Calculations on ScNbSn (space group P63/mmc) with r²SCAN, from the Fermi surface yield a mean plasma frequency of 1.69 eV.
Calculations on NdPt2O4 (space group I41/a) with r²SCAN+rVV10, from the Fermi surface yield a mean plasma frequency of 3.00 eV.
With r²SCAN, from the Fermi surface, we obtain for CaCu5-type YFe5 a mean plasma frequency of 4.23 eV.
With r²SCAN+rVV10, from the Fermi surface, we obtain for Li4PdBi5 (space group P4/mmm) a mean plasma frequency of 6.92 eV.